Calculated properties

r2SCAN+D3(BJ) predicts that SrAgBi in F4̄3m, No. 216 has a formation energy of -0.65 eV per atom.
AM05 gives Cu₃NiV₄O₁₄ in P1, No. 1 (remark: doubtful: it includes the strain energy of another functional's geometry) a formation energy of -1.73 eV per atom.
DFT-HSE06 predicts that an ultrathin sheet of BeTlSbCl₆ in P3, No. 143 (number of layers: 1) (remark: doubtful: it includes the strain energy of another functional's geometry) has a formation energy of -1.08 eV per atom.
DFT-PBEsol gives ScHfAu₄ in C2/m, No. 12 a formation energy of -0.76 eV per atom.